r²SCAN on r²SCAN+rVV10 geometries run on dried amorphous SiO2, with strained, exposed Si and 1.4 free OH per nm², C atom (bonded to 3 H and Si; C-Si 1.85 Å) of intact adsorbed SiMe3(NHSiMe3), coverage 0.69 per nm² (remark: one small patch, and a learned potential made the glass; the surface is metastable, as it has a lower form) finished: C Bader charge (ground state) = -0.80 e, Bader charge of C with the core hole (hole charge included) = -1.42 e, number of electrons gained by the adsorbate on core-hole formation from Bader analysis, which overestimates the charge transfer = 0.07
r²SCAN on r²SCAN+rVV10 geometries run on amorphous Si3N4 bearing 4.3 NH2 groups and 4.3 NH groups per square nanometer, C atom (in a molecule with no bond to the surface; bonded to H and 2 O) of intact adsorbed HCOOH, adsorption density 0.86 nm⁻² (remark: one small patch, and a learned potential made the glass; the surface is metastable, as it has a lower form; less sure, as electrons probably drifted into a level that the hole pulls down) finished: Bader charge of C with the core hole (hole charge included) = 0.52 e, number of electrons gained by the adsorbate on core-hole formation from Bader analysis, which overestimates the charge transfer = 0.25
r²SCAN on r²SCAN+rVV10 geometries run on Ru(0001), with a quarter layer of O in hcp hollows (2×2), C atom (bonded to 3 H and Si; C-Si 1.86 Å; one of 2 alike) of intact adsorbed SiMe3(NEt2), coverage 0.99 per nm² finished: C Bader charge (ground state) = -0.72 e, max–min spread in initial-state C 1s chemical shifts among like atoms = 0.05 eV
r2SCAN run on 4H-silicon carbide, V_C–Al_Si complex, 4H stacking, q = +1, on lattice sites C (4 × Si, d = 1.89 Å) and Si (4 × C, d = 1.88–1.89 Å) (remark: the vacancy's electrons may be shared out unevenly) finished: mean QTAIM charge q(C) of 3 atoms 2.4 Å from the centre of the defect = -2.78 e, mean QTAIM charge q(Si) of 3 atoms 2.5 Å from the centre of the defect = 2.15 e, mean QTAIM charge q(C) of 6 atoms 3.2 Å from the centre of the defect = -2.70 e, mean QTAIM charge q(Si) of 3 atoms 3.8 Å from the centre of the defect = 2.73 e, mean QTAIM charge q(C) of 4 atoms 4.0 Å from the centre of the defect = -2.71 e
r²SCAN on r²SCAN+rVV10 geometries run on clean NiAl(110), C atom (bonded to 2 H, C and S) of intact adsorbed EtSH, adsorption density 1.08 nm⁻² finished: C Bader charge (ground state) = -0.10 e, Bader charge of C with the core hole (hole charge included) = -1.08 e, number of electrons gained by the adsorbate on core-hole formation from Bader analysis, which overestimates the charge transfer = 0.59
r²SCAN on r²SCAN+rVV10 geometries run on Mo(110), with half a layer of O in threefold hollows (2×1), C atom (bonded to 3 H and Hf) of intact adsorbed HfCp2Me2, coverage 0.89 per nm² (remark: at best metastable, as a reacted form is lower; the hole is probably overscreened in this small cell) finished: Bader charge of C with the core hole (hole charge included) = -1.22 e, number of electrons gained by the adsorbate on core-hole formation from Bader analysis, which overestimates the charge transfer = 0.61
r²SCAN on r²SCAN+rVV10 geometries run on uncovered (111) face of iridium, C atom (bonded to 3 H and N; one of 3 alike) of intact adsorbed NMe3, adsorption density 0.98 nm⁻² finished: C Bader charge (ground state) = 0.28 e, Bader charge of C with the core hole (hole charge included) = -0.81 e, number of electrons gained by the adsorbate on core-hole formation from Bader analysis, which overestimates the charge transfer = 0.39
r²SCAN on r²SCAN+rVV10 geometries run on uncovered (111) face of CoSi2 with a terminal silicon–cobalt–silicon trilayer, C atom (in C2H5Zn; bonded to 3 H and C) of reacted ZnEt2 (split into C2H5Zn (on Co and Si) and C2H5 (on Si)), adsorption density 0.91 nm⁻² (remark: other products may be lower) finished: C Bader charge (ground state) = 0.00 e, Bader charge of C with the core hole (hole charge included) = -1.10 e, number of electrons gained by the adsorbate on core-hole formation from Bader analysis, which overestimates the charge transfer = 0.45
r²SCAN on r²SCAN+rVV10 geometries run on uncovered (0001) face of cobalt, C atom (bonded to 3 H and S) of intact adsorbed MeSH, adsorption density 1.19 nm⁻² (remark: at best metastable, as a reacted form is lower) finished: C Bader charge (ground state) = -0.14 e, Bader charge of C with the core hole (hole charge included) = -1.12 e, number of electrons gained by the adsorbate on core-hole formation from Bader analysis, which overestimates the charge transfer = 0.68
r²SCAN on r²SCAN+rVV10 geometries run on hydroxylated monoclinic HfO2 (-111) facet with 2.3 terminal OH and 2.3 μ-OH groups per nm², C atom (bonded to 2 H, C and Ga, and to Hf of the surface) of intact adsorbed GaEt3, adsorption density 0.76 nm⁻² finished: C Bader charge (ground state) = -0.40 e, Bader charge of C with the core hole (hole charge included) = -1.21 e, number of electrons gained by the adsorbate on core-hole formation from Bader analysis, which overestimates the charge transfer = 0.14
r²SCAN on r²SCAN+rVV10 geometries run on amorphous Al2O3 with 7.2 OH per nm², C atom (in C2H4O; bonded to H, O and C, and to O of the surface) of reacted MeCHO (bonded to the surface, from which H2O came loose), coverage 0.90 per nm² (remark: one small patch, and a learned potential made the glass; the surface is metastable, as it has a lower form; other products may be lower) finished: C Bader charge (ground state) = 1.05 e, Bader charge of C with the core hole (hole charge included) = -0.08 e, number of electrons gained by the adsorbate on core-hole formation from Bader analysis, which overestimates the charge transfer = 0.69
r²SCAN on r²SCAN+rVV10 geometries run on gaseous N,N'-diisopropylformamidine (HiPr-fmd), C atom (bonded to H and 2 N), isolated-molecule calculation finished: C Bader charge (ground state) = 1.28 e, Bader charge of C with the core hole (hole charge included) = -0.16 e
r²SCAN on r²SCAN+rVV10 geometries run on a-InGaZnO4 functionalized with OH at 6.9 groups/nm², C atom (bonded to 3 H and Zn; one of 2 alike) of intact adsorbed ZnMe2, adsorption density 0.86 nm⁻² (remark: one small patch, and a learned potential made the glass; the surface is metastable, as it has a lower form) finished: C Bader charge (ground state) = -0.35 e, Bader charge of C with the core hole (hole charge included) = -1.20 e, number of electrons gained by the adsorbate on core-hole formation from Bader analysis, which overestimates the charge transfer = 0.10, max–min spread in initial-state C 1s chemical shifts among like atoms = 0.15 eV
r2SCAN run on rhodium (space group Fm-3m), point defect C_i, C at its preferred site, with 6 Rh in its coordination shell finished: Bader charge on C = -0.56 e, QTAIM atomic basin volume of C = 6.4 Å^3
r²SCAN on r²SCAN+rVV10 geometries run on Si0.5Ge0.5(100) slab with one Si-bound OH and one Ge-bound H per dimer, alternating between the two sides of the row, C atom (in C3H9Si; bonded to 3 H and Si; one of 3 alike) of the adsorbed product of the step O-H* + SiMe3(NMe2) → O-SiMe3* + HNMe2, adsorption density 0.82 nm⁻² (remark: one random arrangement of the alloy; the product may have lower forms) finished: C Bader charge (ground state) = -0.71 e, Bader charge of C with the core hole (hole charge included) = -1.41 e, number of electrons gained by the adsorbate on core-hole formation from Bader analysis, which overestimates the charge transfer = 0.12, max–min spread in initial-state C 1s chemical shifts among like atoms = 0.26 eV
r²SCAN on r²SCAN+rVV10 geometries run on uncovered (110) face of tungsten, C atom (bonded to H and 2 C, and to W of the surface) of intact adsorbed acetylacetone (enol), adsorption density 0.88 nm⁻² finished: C Bader charge (ground state) = -0.24 e, Bader charge of C with the core hole (hole charge included) = -1.27 e, number of electrons gained by the adsorbate on core-hole formation from Bader analysis, which overestimates the charge transfer = 0.83
r²SCAN on r²SCAN+rVV10 geometries run on Si(100)-(2×1) with every dimer capped by one NH2 and one H, the NH2 groups aligned on one side of the row, C atom (in C9H24HfN3; bonded to 2 H, N and C; one of 3 alike) of the adsorbed product of the step N-H* + Hf(NEtMe)4 → N-Hf(NEtMe)3* + HNEtMe, adsorption density 0.85 nm⁻² (remark: the product may have lower forms) finished: C Bader charge (ground state) = 0.43 e, Bader charge of C with the core hole (hole charge included) = -0.73 e, number of electrons gained by the adsorbate on core-hole formation from Bader analysis, which overestimates the charge transfer = 0.12, max–min spread in initial-state C 1s chemical shifts among like atoms = 0.33 eV